Simulation summary

Q: What does PBEsol at r2SCAN's lattice give for the Ga<sub>Al</sub>–N<sub>O</sub> center in α-Al<sub>2</sub>O<sub>3</sub> (charge -1, C1 symmetry, local vibrational mode: the only one) (remark: its lab check passed, but had no case like this)?
A: The harmonic wavenumber is 931 cm-1.

Q: What does PBEsol on r2SCAN+rVV10 geometries give for a shorted Al<sub>0.86</sub>Sc<sub>0.14</sub>N thin-film capacitor (wurtzite structure, (0001) orientation) with WN(0001) electrodes terminated by tungsten (8-cation-layer monodomain film, minority cations ordered in zigzag chains, sharp interfaces, NiAs-structure WN electrodes strained to the film lattice) (remark: not checked against measurements)?
A: The out-of-plane electric field in the film (negative if it opposes the polarization) is 4.0 MV/cm.

Task: estimate the r²SCAN result for an In atom (bonded to 5 O; 2.55 Å from the defect) at interstitial H (charge -1; as a hydroxyl; nearest metals Ga at 2.4 Å, In at 2.4 Å, In at 2.5 Å, In at 2.7 Å and In at 3.5 Å) in amorphous In-Ga oxide (In:Ga = 3:1) (remark: such values missed their lab check, which had only other elements; a learned potential made the glass; metals trap two of the electrons, and in HSE06 such forms are almost never as stable as charge +1; includes a lasting rearrangement of the glass).
Answer: quadrupole coupling C_Q of ¹¹⁵In -131 MHz and field-gradient asymmetry η 0.29

Task: estimate the harmonic transition-state theory on r2SCAN+rVV10//rev-vdW-DF2 result for CHN(C)CHCHN(a) → CHCHN(a) + CHNC(a), CoSi<sub>2</sub>(110), Co/Si termination (remark: the same calculation in rev-vdW-DF2 missed its lab check on barriers; the barrier may be far too high, as the path may not begin at the reactant's lowest pose).
Answer: log10 of the backward rate constant in s⁻¹ (300 °C, per site at unit coverages) 0.8

Q: What does HSE06 ΔSCF on r2SCAN+rVV10 geometries give for a Si atom (in Cl2HSi; bonded to H and 2 Cl, and to O of the surface) of reacted SiHCl3 (split into Cl2HSi (on O) and Cl (on La)) on hydroxylated hexagonal La2O3(0001), with 10.0 OH per nm² (coverage 0.83 per nm²) (remark: not checked against measurements; one of several forms of this termination; the surface is metastable, as it has a lower form; other products may be lower; a little less sure, as it converged slowly)?
A: The core-level Si 2p3/2 binding-energy shift (relative to Si bonded to H and 3 Cl in gaseous SiHCl3) is -3.13 eV.

Task: estimate the r²SCAN result for Ir interstitial in a-Na<sub>2</sub>Si<sub>2</sub>O<sub>5</sub> (charge state q = +2, arithmetic mean over cells) (remark: a learned potential made the glass).
Answer: Bader charge of Ir (at the start of migration) 0.94 e, net spin moment (at the start of migration) 1 μB, distance from Ir to its nearest atom (at the start of migration) 1.98 Å and strain energy of the glass (at the start of migration) 4.34 eV

Task: estimate the HSE06 on r2SCAN+rVV10 geometries result for rock-salt GaN co-doped with 8.33 at.% Li and 16.7 at.% Ti (cation basis) (zero pressure, one Ga<sub>36</sub>Ti<sub>8</sub>Li<sub>4</sub>N<sub>48</sub> SQS) (remark: the same calculation in r2SCAN+rVV10 missed its lab check).
Answer: energy relative to the wurtzite phase 567.2 meV per formula unit

Q: What does r2SCAN ΔSCF give for an O atom (of a hydroxyl; neighbours Ga at 1.95 Å (which has 5 O), Ga at 2.06 Å (5 O), In at 2.39 Å (6 O); H at 0.973 Å; 0.97 Å from the defect) at interstitial H (charge +1; as a hydroxyl; nearest metals Ga at 2.3 Å, Ga at 2.4 Å, In at 2.8 Å, Ga at 3.0 Å and Ga at 3.0 Å) in amorphous In-Ga oxide (In:Ga = 1:2) (remark: a learned potential made the glass; without the cell's charged background, about 0.2 eV higher per unit of positive charge)?
A: The core-level O 1s binding-energy shift (relative to its element's mean in the defect-free film) is 1.65 eV.